Calculated properties

Within DFT-HSE06, a neutral Pt vacancy in YRhPt2 [P4/mmm] (32-site supercell, all Δμ = 0 relative to the elemental phases) (remark: doubtful: it includes the strain energy of another functional's geometry) is found to have an E_form of 2.17 eV.
Within DFT-PBEsol, a CoPt2(110) slab [I41/amd] (film thickness 4.0 Å) is found to have a magnetic moment of 0.99 μB per atom.
The (010) surface of GaAlN2 [Cm] (7.9 Å film) was studied in PBEsol+D3, where its valence band maximum below the vacuum level equals 5.74 eV.
Within DFT-PBEsol, a Ta3W2Mo2(010) slab [P-1] (film thickness 11.9 Å) (remark: doubtful: a label or description may not fit the structure that was computed) is found to have an electron work function of 4.44 eV.
an ordered Hf0.25Zr0.5Ti0.25N(11-20) slab [P-6m2] (film thickness 7.7 Å) was studied in DFT-PBEsol, where its electron work function equals 3.78 eV.
A neutral N vacancy (site 1 of 3) in Hf3Zr3CN3 [Cm] (30-site supercell, all Δμ = 0 relative to the elemental phases) was studied in DFT-HSE06 (remark: doubtful: it includes the strain energy of another functional's geometry), where its E_form equals 3.60 eV.
Within DFT-r2SCAN, a neutral N interstitial in Ca6Ge2O [P21/c] (36 atoms per supercell) is found to have a maximum local spin moment of 0.022 μ_B.
Neutral antisite Al on the Sn sublattice (4-fold site) in La2Ir4AlSn3 [P-4m2] (30-site supercell, all Δμ = 0 relative to the elemental phases) was studied in PET-MAD-S 1.6 (machine-learned potential), where its E_form equals -0.80 eV.